Simulation summary

interstitial H in amorphous In-Ga-Sn oxide (In:Ga:Sn = 4:1:1), Fermi level at the conduction band minimum, against ½H2 by HISS (remark: a learned potential made the glass; not checked against measurements) -> standard deviation of the site-dependent formation energy for the charge state q = +1 0.29 eV, standard deviation of the formation energy over sites in charge state -1 (only hydride configurations counted for charge -1) 0.41 eV
H at an O vacancy site in amorphous In Sc oxide with In and Sc in the atomic ratio 5:1, EF at the CBM, chemical potentials referenced to ½O2 and ½H2 by HSE06 (relaxed in HSE06) (remark: a learned potential made the glass; not checked against measurements; some of its traps are shallow in r2SCAN, and may ionise in a larger cell; at some sites another trap is over 1 eV lower) -> standard deviation of the site-dependent formation energy for the charge state q = -1 0.57 eV
O-site Cl in amorphous Ga-Zn mixed oxide ([Ga]:[Zn] = 1:2), EF at the CBM, chemical potentials referenced to ½Cl2 and ½O2 by DD-PBE0 (remark: a learned potential made the glass; not checked against measurements) -> standard deviation of the site-dependent formation energy for the charge state q = +1 0.37 eV
an O vacancy in amorphous In-W-Zn oxide (In:W:Zn = 3:1:2), Fermi level at the conduction band minimum, against ½O2 by r²SCAN (remark: a learned potential made the glass; not checked against measurements; single trapped electrons weren't searched, and may be lower in hybrids; some of its traps are shallow in r2SCAN, and may ionise in a larger cell; at some sites another trap is over 1 eV lower) -> standard deviation of the site-dependent formation energy for the charge state q = 0 0.46 eV
chlorine-on-oxygen substitutional defect in amorphous indium-gallium-zinc oxide (In:Ga:Zn molar ratio of 10:1:1), EF at the CBM, chemical potentials referenced to ½Cl2 and ½O2 by HISS (remark: a learned potential made the glass; not checked against measurements; some sites trap no further electrons) -> standard deviation of the site-dependent formation energy for the charge state q = +1 0.81 eV
H at an O vacancy site in amorphous In Nb oxide with In and Nb in the atomic ratio 5:1, EF at the CBM, chemical potentials referenced to ½O2 and ½H2 by DD-PBE0 (remark: a learned potential made the glass; not checked against measurements; single trapped electrons weren't searched, and may be lower in hybrids; some of its traps are shallow in r2SCAN, and may ionise in a larger cell) -> standard deviation of the site-dependent formation energy for the charge state q = -1 0.39 eV
O-vacancy defect in an a-In-Y-O film composition of In:Y = 5:1 (atomic), EF = E_CBM, μ = ½E(O2) by DD-PBE0 (remark: a learned potential made the glass; not checked against measurements) -> standard deviation of the site-dependent formation energy for the charge state q = +2 0.53 eV
an O vacancy in amorphous In-Al-Zn oxide (In:Al:Zn = 3:1:2), Fermi level at the conduction band minimum, against ½O2 by DD-PBE0 (remark: a learned potential made the glass; not checked against measurements; some of its traps are shallow in r2SCAN, and may ionise in a larger cell) -> standard deviation of the site-dependent formation energy for the charge state q = 0 0.83 eV
Cl interstitial in amorphous In2O3, EF = E_CBM, μ = ½E(Cl2) by HISS (remark: a learned potential made the glass; not checked against measurements) -> standard deviation of the site-dependent formation energy for the charge state q = -1 0.38 eV
H at an interstitial site in amorphous In-Hf oxide (In:Hf = 5:1 at. ratio), EF = E_CBM, μ = ½E(H2) by DD-PBE0 (remark: a learned potential made the glass; not checked against measurements) -> standard deviation of the site-dependent formation energy for the charge state q = +1 0.17 eV, standard deviation of the formation energy over sites in charge state -1 (only hydride configurations counted for charge -1) 0.31 eV